We ran DFT-r2SCAN on BeSe$_{2}$Zn [Pna2$_{1}$, no. 33] and found that its energy separation between the two highest valence bands is 0.00 eV.
We ran r2SCAN+rVV10 on AsCl$_{6}$Rb$_{3}$ [P2$_{1}$/c, no. 14] and found that its cell volume per atom is 31.4 Å^3/atom.
When B$_{2}$F$_{10}$HYb [P2$_{1}$/m, no. 11] is calculated with DFT-r2SCAN, the hole effective mass along the b axis is 20 m_e.
When the holmium copper tin sulfide Ho$_3$CuSnS$_7$ [P6$_3$, #173] is calculated with DFT-r2SCAN, the mean Bader atomic volume of holmium is 15.5 Å^3, the mean Bader atomic volume of copper is 13.4 Å^3, the mean Bader atomic volume of tin is 16.0 Å^3 and the mean Bader atomic volume of sulfur is 25.3 Å^3.
We ran DFT-r2SCAN on LaSe$_{3}$Ti [Pnma, no. 62] and found that its ΔE to next VB (same spin) is 0.00 eV.
We ran DFT-r2SCAN on Ca$_{8}$P$_{5}$Se [I$\bar{4}$, no. 82] and found that its mean Bader atomic volume of calcium is 14.2 Å^3, its mean Bader atomic volume of phosphorus is 36.9 Å^3 and its mean Bader atomic volume of selenium is 36.2 Å^3.
When GeHfZn [I4/mmm, no. 139] is calculated with DFT-r2SCAN, the Re(ε) at 633 nm is 6.4 and the Im(ε) at 633 nm is 15.
When GaLa$_{3}$N [Pm$\bar{3}$m, no. 221] is calculated with r2SCAN+rVV10, the electric field gradient V$_{zz}$ at La is -28.4 ×10²¹ V/m², the EFG asymmetry parameter η at the La site is 0.00, the unsigned quadrupole coupling constant (QCC) of La is 142 MHz, the highest La NQR frequency is 30.3 MHz, the electric field gradient V$_{zz}$ at Ga is 0.00 ×10²¹ V/m² and the electric field gradient V$_{zz}$ at N is 0.00 ×10²¹ V/m².
When NbPTi$_{2}$ [Cmcm, no. 63] is calculated with DFT-r2SCAN, the density of electronic states at ε$_{F}$ is 0.62 per eV per atom.
We ran DFT-r2SCAN on CuO$_{6}$PdY$_{2}$ [P2$_{1}$/c, no. 14] and found that its magnetization M is 0.10 μB per atom.
When ordered Sr$_{0.5}$Ca$_{0.5}$IrN [P$\bar{4}$m2, no. 115] is calculated with DFT-r2SCAN, the Re(ε) at 633 nm is -2.9 and the Im(ε) at 633 nm is 4.5.
When Ca$_{8}$N$_{3}$P$_{2}$ [C2/m, no. 12] is calculated with DFT-r2SCAN, the average Bader charge of Ca is 1.37 e, the average Bader charge of P is -2.20 e and the average Bader charge of N is -2.07 e.